Computed values

PdAl (P213), Na substituting for Pd, 1 in 16 by HSE06 -> density of states within about 0.4 eV of the Fermi level 0.206 states/eV per atom
Ti3V2N4 (C2/m) by r2SCAN -> lattice constant a 9.761 Å, lattice constant b 2.948 Å, lattice constant c 7.378 Å, density 5.581 g/cm³, mean distance to the nearest neighbour 2.027 Å, β of the conventional cell 122.3 °
Sc₄AgZn₂In (R3̄m), Sn at the Zn position (Sn_{Zn}), 1 in 8 by r2SCAN+SOC -> density of states within about 0.4 eV of the Fermi level 0.735 states/eV per atom
RuI₃ (P6₃/mcm) by r2SCAN (remark: doubtful: a missing or small moment may come from starting with too little spin, or none) -> density of states within about 0.4 eV of the Fermi level 0.871 states/eV per atom